Simulation summary

Sr2Pd6BSi (R-3m, rhombohedral), La_Sr, 1/8 substitution | vdW-DF-C09 (remark: doubtful: it includes the strain energy of another functional's geometry) | energy of substitution -0.5 eV
La2AgIn3 (P3m1, trigonal), neutral In_Ag, 36-atom supercell | BEEF-vdW | density of electronic states g(E) within roughly 0.4 eV on either side of the Fermi level 0.551 states/eV per atom
MgSc2Au (P4/mmm, tetragonal), Ag_Mg, 1/8 substitution | r²SCAN | length of lattice vector a 4.788 Å | unit-cell parameter c 3.539 Å | average distance from the impurity site to the 14 nearest atoms 3.180 Å | atomic volume change ΔΩ/Ω0 -0.317 %
W2MoAl (P42/mmc, tetragonal), Zn_Al, 1/8 substitution | EV93 | density of electronic states g(E) within roughly 0.4 eV on either side of the Fermi level 0.387 states/eV per atom
PtNi3CuAl3 (P4mm, tetragonal), Rh_Pt, 1/4 substitution | LDA (remark: doubtful: it includes the strain energy of another functional's geometry) | energy of substitution 0.1 eV
Au2Zn3 (P-3m1) | GAM (remark: doubtful: it includes the strain energy of another functional's geometry) | heat of formation 0.0 eV/atom
Li2CdSiS4 (I-4), (100) surface, 14.0 Å film | HSE06 | mean distance to the closest neighbouring atom 2.237 Å | geometric slab thickness excluding atomic radii 13.77 Å | shortest interatomic distance d_min 2.076 Å
(1 0 0)-oriented Pt6Ag5 surface (C2/m, monoclinic), slab thickness = 22.1 Å | PET-OMAD-S (machine-learned potential) | γ_surf 1.8 J m-2
La3FeGa3Ge2 (P-62m, hexagonal) | GGA-PBEsol | min. optical phonon freq. at Γ (imag. as negative) 73.74 cm⁻¹
(11-20)-oriented MgTi2C surface (R3m, rhombohedral), slab thickness = 7.7 Å | HSE06 | density of electronic states g(E) within roughly 0.2 eV on either side of the Fermi level 0.402 states/eV per atom
Sn5PbO8 (P-1, triclinic) | r2SCAN+rVV10 | ρ 6.588 g/cm^3 | mean distance to the closest neighbouring atom 2.077 Å | length of lattice vector a 4.901 Å | lattice parameter b 5.864 Å | unit-cell parameter c 8.173 Å | average bond length from Sn to its 3 closest atoms 2.090 Å
Sc6RuP2 (P31m, trigonal), neutral V_Sc (12-fold site), 27-atom supercell, referenced to the pure elements | PET-MAD-S 1.6 (machine-learned potential) | formation energy E_f 1.7 eV
CdI2-type silicon(IV) sulfide (P-3m1, trigonal), Rh_Si, 1/9 substitution | r2SCAN+D3(BJ) | energy of substitution 0.4 eV
Fe6CoPd3Ni2 (P4mm, tetragonal) | PET-OMat-S (machine-learned potential) | bulk modulus B0 107 GPa
RbKAgP (Amm2), Cs substituting for Rb, 1 in 8 | r²SCAN | length of lattice vector a 6.035 Å | lattice parameter b 10.15 Å | unit-cell parameter c 7.850 Å | average distance from the impurity site to the 15 nearest atoms 3.770 Å | atomic volume change ΔΩ/Ω0 0.936 %
CaCu3Si3GeO12 (R-3) | r2SCAN+rVV10 | magnetic moment 0.1 μB per atom
PbZnTe2 (R3m, rhombohedral), sheet, 3 layers thick | MACE-MPA-0+D3(BJ) (machine-learned potential) | cleavage energy Ecl 0.3 J m-2
Fe3Co3Ni2 (R-3m, rhombohedral) | BEEF-vdW (remark: doubtful: it includes the strain energy of another functional's geometry) | heat of formation 0.0 eV/atom
Nb4O5 (P42/nmc, tetragonal), Ru_Nb, 1/16 substitution | r2SCAN+SOC (remark: doubtful: it includes the strain energy of another functional's geometry) | energy of substitution 3.4 eV
(1 0 0)-oriented YbAu2Si2 surface (I4/mmm, tetragonal), slab thickness = 8.5 Å | GGA-PBEsol | γ_surf 1.2 J m-2
WMoSSe3 (Pm) | rev-vdW-DF2 | computed band-gap energy 0.8 eV
Fe5Co7Pt2 (C2/m, monoclinic), neutral Pt_Fe (next to 8 Co), 28-atom supercell | r²SCAN | density of electronic states g(E) within roughly 0.4 eV on either side of the Fermi level 0.631 states/eV per atom | spin polarization P close to the Fermi level -58.91 % | M_tot per cell 54.75 Bohr magnetons | maximum local spin moment 3.111 Bohr magnetons
SrAuZnSi2 (I-4m2), (100) surface, 6.4 Å film | N12 | work function φ 3.5 eV
LaPt2Ge (Cmcm) | r2SCAN+rVV10 | computed band-gap energy 0.0 eV
(11-20)-oriented ZrTa3Al2C2 surface (P3m1, trigonal), slab thickness = 6.2 Å | HISS | density of electronic states g(E) within roughly 0.2 eV on either side of the Fermi level 0.415 states/eV per atom
TiSi2C3 (Cm), neutral C vacancy (site 2 of 6), 48-atom cell | GW (G0W0@HSE06) | computed width of the largest electronic gap close to EF 0.852 eV | computed gap between the highest occupied and lowest unoccupied levels 0.852 eV
Mg2Zn2S3Se (Pm, monoclinic), P_S (site 1 of 3), 1/12 substitution | r2SCAN+rVV10 | computed width of the largest electronic gap close to EF 2.331 eV | computed gap between the highest occupied and lowest unoccupied levels 0.340 eV
Ta2O5 (ditantalum pentoxide) (C2/m, monoclinic) | AM05 (remark: doubtful: it relaxed to a cell whose proportions differ from the given one's by over 8%) | Hill shear modulus 29.66 GPa | Hill-averaged Young's modulus 78.88 GPa | ν_VRH 0.330 | longitudinal acoustic velocity (polycrystalline average) 4.351 km s⁻¹ | shear sound speed (polycrystalline) 2.193 km s⁻¹ | θD from the mean sound velocity 284.7 K [experimental value: Ta2O5 (phase not stated): shear modulus 58 GPa (effective C44 of textured sputtered film, surface acoustic waves), Young's modulus 116 GPa (film, ion-beam sputtered, 150 nm on fused silica, nanoindentation continuous stiffness), Poisson's ratio 0.29 (film), longitudinal speed of sound 4.8 km/s (textured sputtered film, surface acoustic waves), transverse speed of sound 2.6 km/s (textured sputtered film, surface acoustic waves)]
(1 0 0)-oriented TiNi2Cu surface (Pmmn, orthorhombic), slab thickness = 4.2 Å | optPBE-vdW | work function φ 4.7 eV
Ir2Rh7 (P-31m, trigonal), Ni_Ir, 1/6 substitution | r²SCAN | length of lattice vector a 4.652 Å | unit-cell parameter c 6.583 Å | average distance from the impurity site to the 12 nearest atoms 2.679 Å | atomic volume change ΔΩ/Ω0 -0.808 %
Ti5Ni3 (P4/mmm, tetragonal), Sc_Ti (14-fold site), 1/20 substitution | HSE06 | density of electronic states g(E) within roughly 0.4 eV on either side of the Fermi level 0.633 states/eV per atom
(0 1 0)-oriented Rb2AgTaS4 surface (Fddd, orthorhombic), slab thickness = 6.8 Å | HSEsol | computed band-gap energy 3.3 eV